{"compound": "glassy GeS2", "system": "reaction S-S + H2 → S-H + H-S of one molecule with one S-S bond, mean over 2 typical bonds", "method": "rev-vdW-DF2 on r2SCAN+rVV10 geometries", "remark": "barely checked against measurements; a learned potential made the glass; probably about 0.2 eV too low, to judge by coupled cluster on molecules; many such bonds gave no path; at some sites it includes a lasting rearrangement of the glass", "transition-state energy (relative to the free gas and the empty glass) [eV]": 1.93}
{"compound": "(2×1)-reconstructed Ge(100) carrying one Br on every dimer atom", "system": "etch step (*Ge)2(*GeBr)GeBr + Br(g) → Ge-Br-Ge, with the radical bridging the two atoms whose bond has parted (Br• breaking the Ge-Ge dimer bond), 1.28 nm² cell", "method": "RPBE//r2SCAN+rVV10", "remark": "r2SCAN+rVV10 missed its lab check on barriers; a barrierless path may exist; semilocal DFT tends to lower or remove radicals' barriers; the saddle may be that of another motion; without the halogen atom's spin-orbit coupling", "transition-state energy (relative to the separated reactants) [eV]": 0.34}
{"compound": "glassy Zr2Al2O7", "system": "reaction Zr-O + NH3 → Zr-NH2 + H-O of one molecule with one Zr-O bond, at one 2.17 Å bond picked as typical, with the attacked Zr bonded to 7 O, and the leaving O to 1 Al and 2 Zr at angles of 97° and 107° to the bond", "method": "r2SCAN+rVV10", "remark": "barely checked against measurements; a learned potential made the glass; other bonds change too; probably about 0.2 eV too low, to judge by coupled cluster on molecules; the search is unsure in glasses with a metal; the attacked bond doesn't fully break", "transition-state energy (relative to the free gas and the empty glass) [eV]": 3.51}
{"compound": "glassy As2Se3", "system": "reaction As-As + HCl → As-Cl + H-As of one molecule with one As-As bond, lowest found in a search over such bonds", "method": "PBE0-D3(BJ) on r2SCAN+rVV10 geometries", "remark": "barely checked against measurements; a learned potential made the glass; probably about 0.2 eV too low, to judge by coupled cluster on molecules; a higher saddle may lie on the way", "transition-state energy (relative to the free gas and the empty glass) [eV]": 0.56}
{"compound": "glassy Hf2Si2O5N2", "system": "reaction Si-N + HBr → Si-Br + H-N of one molecule with one Si-N bond, at one 1.78 Å bond picked for a low transition state, with the attacked Si bonded to 2 O and 2 N, and the leaving N to 1 Si and 3 Hf at angles of 98°, 112° and 136° to the bond", "method": "r2SCAN on r2SCAN+rVV10 geometries", "remark": "barely checked against measurements; a learned potential made the glass; other bonds change too; probably about 0.2 eV too low, to judge by coupled cluster on molecules; the search is unsure in glasses with a metal; the highest of 2 saddles; a higher saddle may lie on the way", "transition-state energy (relative to the free gas and the empty glass) [eV]": 2.39}
{"compound": "low-density amorphous SiO2", "system": "reaction Si-O + H2 → Si-H + H-O of one molecule with one Si-O bond, at one 1.64 Å bond picked for a low product, with the attacked Si bonded to 4 O, and the leaving O to 2 Si at an angle of 134° to the bond", "method": "r2SCAN+rVV10", "remark": "barely checked against measurements; the glass is a bond-switching model; probably about 0.2 eV too low, to judge by coupled cluster on molecules", "transition-state energy (relative to the free gas and the empty glass) [eV]": 2.30, "activation barrier (from the molecule's lowest state beside the bond) [eV]": 2.40}
{"compound": "amorphous silicon nitride with excess silicon and 13 at.% incorporated H (SiN:H, simulated as Si52N56H16)", "system": "reaction Si-N + HBr → Si-Br + H-N of one molecule with one Si-N bond, at one 1.74 Å bond picked for a low transition state and for a low product, with the attacked Si bonded to 2 N and 2 Si, and the leaving N to 1 H and 2 Si at angles of 113° and 138° to the bond", "method": "r2SCAN+rVV10", "remark": "barely checked against measurements; the glass is a bond-switching model; probably about 0.2 eV too low, to judge by coupled cluster on molecules; the attacked bond doesn't fully break", "transition-state energy (relative to the free gas and the empty glass) [eV]": -0.08, "activation barrier (from the molecule's lowest state beside the bond) [eV]": 0.25}